Compound & Method & Hill-averaged shear modulus GH [GPa] & E_VRH [GPa] & C11 [GPa] & C12 [GPa] & C44 [GPa] \\
\hline
cubic SnSrO3 & GGA-PBE & 87.72 & 218.2 & 275.4 & 75.20 & 80.34 \\